Calculated properties

MgCdSeTe (space group Cc) was studied in PET-MAD-S 1.6 (machine-learned potential), where its heat of formation equals -0.97 eV per atom.

Within PBEsol+U, Co substituting for Sn in pyrite-type SnO2 (space group Pa-3) (1 in 8) is found to have a net spin magnetization integrated over the cell of 5 μB and a maximum local spin moment of 3.184 μB.

Within r2SCAN, a Ti-on-Y substitution in Mg3 Rh2 Y3 Zn1 (space group P31m) (substitution level 1/9) is found to have a lattice parameter along the a axis of 7.389 angstrom, a lattice constant c of 3.951 angstrom, an average of the 11 shortest interatomic distances from the doping site of 3.008 angstrom and a volumetric strain based on volume per atom of -2.227 %.

A Ti-on-Cu substitution in chalcostibite copper antimony disulfide (substitution level 1/8) was studied in Hartree-Fock, where its net spin magnetization integrated over the cell equals 1 μB and its maximum local spin moment equals 0.982 μB.